{"formula": "ZnO:Se (wurtzite, 8.33% of anion sites substituted)", "case": "stress-free, Zn48O44Se4 cell, single domain", "xc": "r²SCAN+rVV10", "clamped-ion piezoelectric coefficient e33 [C m⁻²]": -0.64, "internal-strain part of the piezoelectric stress constant e33 [C m⁻²]": 1.91, "clamped-ion elastic stiffness C33 [GPa]": 297}
{"formula": "wurtzite-structure ZnO with 8.33% of its cation sites occupied by Be", "case": "(0001) film at +1% biaxial strain, one quasi-random Zn44Be4O48 cell, single domain", "xc": "r²SCAN+rVV10", "clamped-ion piezoelectric coefficient e33 [C m⁻²]": -0.64, "internal-strain part of the piezoelectric stress constant e33 [C m⁻²]": 2.07, "clamped-ion elastic stiffness C33 [GPa]": 310}